Simulation summary

Formula, Symmetry, System, measured, Functional, Remark, Electron band mass [m_e]
orthorhombic MgSiN2, Pna21, -, -, LDA, -, 0.36
Sn2ZrPbO6 (tin zirconium lead oxide), P4/mmm, -, -, PBE, -, 0.26
HfZrGe2O8, I-4, -, -, mBJ, -, 1.86
LaPbAlTiO6, P42/mmc, -, -, r2SCAN, doubtful, 1.47
diamond (C), -, -1% (001) biaxial strain, "unstrained C (diamond, Fd-3m): electron mass = 0.386 m_e (single crystal, conductivity, time-resolved cyclotron resonance)", PBE, -, 0.40
AlNbO4 (aluminum niobium oxide), P21/c, at p = 6 GPa, -, r2SCAN, doubtful, 1.10
WMo3S8 (tungsten molybdenum sulfide), Imm2, +2.4% (010) biaxial strain, -, LDA, -, 0.61
Zn2GaAl3O8 (zinc gallium aluminum oxide), Cm, -0.75% (001) biaxial strain, -, PBEsol+D3(BJ), -, 0.29
Ba2ZrTiO6 (barium zirconium titanium oxide), Fm-3m, -, -, r2SCAN, -, 0.67
Sc2GaAlN4 (scandium gallium aluminum nitride), R3m, -, -, PBE, -, 0.39
LiGaO2 (lithium gallium oxide), P4/mmm, "under uniaxial strain of +1.6% in the [001] direction, other dimensions fixed", -, LAK, -, 0.20
Mg4HfTiO8 (magnesium hafnium titanium oxide), P2221, -, -, PBEsol+U, doubtful, 5.23
GaAl6P7, Cm, -3% biaxial strain in the (010) plane, -, PBEsol, -, 0.33
stannite-type CuZn2InSe4, -, at p = 0.5 GPa, -, PBE, doubtful: the gap is so narrow that the bands may be inverted, 0.03
Cd2Hg2ZnTe5 (cadmium mercury zinc telluride), Imm2, -, -, SCAN, doubtful: the gap is so narrow that the bands may be inverted, 0.02
MgCdTe2 (magnesium cadmium telluride), P3m1, +3% shear deformation between [1-100] and [0001], -, PBE, -, 0.11
BiI3 (bismuth iodide), P-3, +2.4% (0001) biaxial strain, -, PBE+D3(BJ), -, 0.60
Sr3ZrTi2O9, P-3m1, +0.75% shear strain between [11-20] and [0001], -, optB88-vdW, -, 0.62
Ga3P2As, P3m1, -1.6% (0001) biaxial strain, -, LDA+SOC, -, 0.18
KLaZr2O6, Pmma, -1.5% biaxial strain in the (001) plane, -, PBE, doubtful, 0.74
LuAlO3, R-3, on the lattice of ScAlO3, -, LDA, -, 0.70
w-BN, P63mc, +0.75% biaxial strain in the (0001) plane, -, LDA, -, 0.42
TiAsCl, P3m1, -, -, optB88-vdW, doubtful, 1.31
KLuS2 (potassium lutetium sulfide), R-3m, at p = 0.5 GPa, -, PBEsol, -, 0.47
Ta3NbN4O4, Cm, -, -, r2SCAN, doubtful, 1.26
Janus SnSSe, -, -, -, PBE+D3(BJ), -, 0.31
MoTe2 (molybdenum telluride), -, "2D sheet, +1% equibiaxial in-plane strain", -, MS2, -, 0.52
Li2SrNb2O7 (lithium strontium niobium oxide), I4/mmm, +1% uniaxial strain parallel to [001], -, LDA, -, 0.40
Sc3GaO6 (scandium gallium oxide), R3, at p = 5 GPa, -, r2SCAN+D3(BJ)-ATM, doubtful, 0.96
Pb2P2S7, C2, +1% uniaxial strain parallel to [001], -, PBEsol, doubtful, 1.03
Na2GeS3, Cmc21, -, -, r2SCAN, doubtful, 0.54
WMoSe3Te, P3m1, -1.2% (0001) biaxial strain, -, LDA, doubtful, 0.51